Q: What does DFT-PBEsol give for AgCo₂Zr₂ (Immm, orthorhombic) (+1.5% biaxial strain in the (001) plane, other dimensions held)?
A: The magnetization M is 0.10 Bohr magnetons per atom.

Q: What does DFT-PBEsol give for WTi₂B₂ (P4/mbm, tetragonal)?
A: The atomic volume is 11.3 Å3/atom.

Q: What does DFT-r2SCAN give for SnSrCs₂Cl₆ (Fm3̄m, cubic)?
A: The direction-averaged hole mass mh (harmonic mean) is 0.812 mₑ.

Task: estimate the DFT-HSE06 result for CoMn (Pmma, orthorhombic) (at 2 GPa) (remark: without LO-TO splitting).
Answer: highest Γ-point phonon frequency 329 1/cm

Task: estimate the DFT-PBEsol result for GaSc₂YN₄ (Pmm2, orthorhombic).
Answer: transverse acoustic velocity vT in polycrystalline form 2.942 km/s and Debye temperature ΘD from the average sound velocity 407.4 K

Q: What does HSEsol give for Nb₂PbO₆ (C2/m, monoclinic)?
A: The Debye temperature ΘD from the average sound velocity is 377.9 K.

Q: What does DFT-HSE06 give for GaInZnSe₂STe (P1, triclinic)?
A: The calculated Eg (direct) is 2.062 eV.

Q: What does DFT-r2SCAN give for InPbSnI₇ (Cm, monoclinic)?
A: The atomic volume is 40.3 Å3/atom.

Q: What does CAM-B3LYP give for Rb2AuF (Cmcm)?
A: The calculated energy gap is 3.04 eV.

Task: estimate the DFT-PBEsol result for Al5P3As2 (Cm) (at 2 GPa) (remark: without LO-TO splitting).
Answer: highest Γ-point phonon frequency 443 1/cm

Task: estimate the DFT-PBEsol result for Ca₂BaS₃ (Immm, orthorhombic).
Answer: transverse acoustic velocity vT in polycrystalline form 3.101 km/s and Debye temperature ΘD from the average sound velocity 347.8 K

Task: estimate the rev-vdW-DF2 result for Sr4ZnAu (P4/mmm).
Answer: formation enthalpy -0.27 eV atom⁻¹

Task: estimate the DFT-r2SCAN result for Ge₃Te (P4/mmm, tetragonal).
Answer: theoretical density 6.292 g/cm^3, average nearest-neighbour interatomic distance 2.826 Å, a 3.997 Å, lattice constant c 5.708 Å and mean Ge-site bond distance (CN = 6) 2.835 Å

Q: What does PET-OMAD-S (machine-learned potential) give for CuYS₂ (P3m1, trigonal)?
A: The formation enthalpy is -1.45 eV atom⁻¹.

Q: What does SG4 give for CuPt₆Mg (Fm3̄m, cubic)?
A: The atomic volume is 14.5 Å3/atom.

Task: estimate the DFT-r2SCAN result for NiZrSi₂ (P4/nmm, tetragonal) (on the lattice of TiNiSi2).
Answer: calculated energy gap 0.00 eV

Q: What does r2SCAN+rVV10 give for HgSiAsH (P3m1, trigonal) (on the lattice of HgSiPH)?
A: The calculated Eg (direct) is 1.841 eV.

Q: What does DFT-r2SCAN give for L12 Al₃Zr (Pm3̄m, cubic) (on the lattice of ZrPt3)?
A: The average nearest-neighbour interatomic distance is 2.844 Å and the mean Al-site bond distance (CN = 12) is 2.844 Å.

Q: What does PET-OMAD-S (machine-learned potential) give for Li4CdN2 (R-3m)?
A: The bulk modulus K is 67 GPa.

Q: What does OFR2 give for TaRb₂SI₅ (I4mm, tetragonal) (remark: doubtful)?
A: The direction-averaged hole mass mh (harmonic mean) is 0.792 mₑ.

Q: What does PET-OMAD-S (machine-learned potential) give for CuPtSb₂ (P3̄m1, trigonal)?
A: The Voigt–Reuss–Hill shear modulus is 33.56 GPa, the Hill-averaged Young's modulus is 90.52 GPa, the elastic constant C11 is 140.1 GPa, the elastic constant C12 is 77.47 GPa, the elastic constant C13 is 72.94 GPa and the elastic constant C33 is 172.1 GPa.

Q: What does rVV10 give for Te₅Se₃O₁₈ (R3, rhombohedral)?
A: The atomic volume is 14.0 Å3/atom.

Q: What does DFT-PBEsol give for ZnTl2 (I4/mcm) (on the lattice of ZnIn2) (remark: without LO-TO splitting)?
A: The highest Γ-point phonon frequency is 157 1/cm.

Q: What does DFT-r2SCAN give for YFe2Si2 (Fmmm)?
A: The atomic volume is 14.7 Å3/atom.

Task: estimate the DFT-r2SCAN result for Mg₃SrGe₂ (Pn3̄m, cubic).
Answer: me* 0.19 mₑ

Task: estimate the TM result for Sn3TaC (Pm-3m).
Answer: N(E) within ~0.2 eV of EF 0.790 states/eV per atom

Task: estimate the DFT-r2SCAN result for Hg₅S₃Se₂ (R3m, rhombohedral).
Answer: calculated energy gap 0.00 eV

Task: estimate the DFT-HSE06 result for CuAgBr₆ (R3̄, rhombohedral) (remark: doubtful: a missing or small moment may come from starting with too little spin, or none).
Answer: N(E) within ~0.2 eV of EF 0.559 states/eV per atom

Q: What does r2SCAN+D4 give for CdCa₂Te₃ (P3̄m1, trigonal)?
A: The direction-averaged hole mass mh (harmonic mean) is 0.430 mₑ.

Q: What does HISS give for Co₄Sc₂BCSi₂ (Amm2, orthorhombic)?
A: The calculated energy gap is 0.00 eV.

Q: What does DFT-HSE06 give for Ag₂Y₂Ba₂SeS₅ (Cm, monoclinic)?
A: The calculated energy gap is 1.96 eV.

Q: What does PET-OMat-S+D3(BJ) (machine-learned potential) give for AuHSe (Aem2, orthorhombic)?
A: The atomic volume is 19.6 Å3/atom.